## RuNiAl$_{6}$ [P-6m2], (11-20)-oriented surface, 6.3-Å-thick slab
LDA results
WF: 4.65 eV

## ordered In$_{0.4}$Ga$_{0.2}$Al$_{0.4}$As [Cm], Zn$_{In}$ (site 2 of 2), 1-in-6 replacement
GGA-PBEsol results
a-axis lattice constant: 7.083 Å
b-axis length: 4.094 Å
lattice parameter c: 16.97 Å
average bond length at the dopant site (4 nearest neighbors): 2.424 Å
volumetric strain based on volume per atom: -1.976 %